{"compound": "Cd2HgSe2Te", "space_group": "Imm2", "system": "(010) surface, 11.1 Å film", "method": "HSE06", "calculated band gap [eV]": 1.5}
{"compound": "trigonal Co-Cu-In compound CoCuIn3", "space_group": "No. 156", "system": "Sn_In center (next to 3 Co and 3 Cu), 1 in 18", "method": "PBEsol", "D(E) averaged from about 0.4 eV below to about 0.4 eV above EF [states/eV per atom]": 0.409}